First-principles data

With DFT-PBEsol, we obtain for KNbO3 (C2/m) a calculated bandgap energy of 3.5 eV.

Calculations on KNaTa2S6 (#123) with r2SCAN+D3(BJ) yield a calculated bandgap energy of 0.0 eV.

With HSE06@PBE, we obtain for a nanosheet of Bi2Se2Te (biaxial in-plane strain ε = +1.5%) a calculated bandgap energy of 1.5 eV.

With HSE06@PBE, we obtain for SiZr2GeO8 (#25) (P = 0.5 GPa) a calculated bandgap energy of 3.1 eV.

Calculations on TlSnF3 (#221) (P = 4.5 GPa) with DFT-PBEsol yield a calculated bandgap energy of 0.0 eV.

With DFT (LDA), we obtain for Ga3NSb2 (Immm) a calculated bandgap energy of 0.0 eV.

With PBE0, we obtain for MgScAlO4 (#160) ((0001) plane strained biaxially by +1.5%) a calculated bandgap energy of 6.4 eV.

With PBE0@PBE, we obtain for Cd4P6ICl (C2) (+1.6% biaxial strain in the (010) plane) a calculated bandgap energy of 2.5 eV.

Calculations on Al3PAsSb (Cm) (on the lattice of Ga3PAsSb) with r2SCAN+D3(BJ) yield a calculated bandgap energy of 1.1 eV.

With vdW-DF, we obtain for MgB2I8 (#164) a calculated bandgap energy of 0.8 eV.

Calculations on CaSnTi2O6 (P4/mmm) with DFT-PBE yield a calculated bandgap energy of 1.6 eV.

Calculations on Co2BeGa (#225) (keeping the Co2MnGa lattice) with MS2 yield a calculated bandgap energy of 0.0 eV.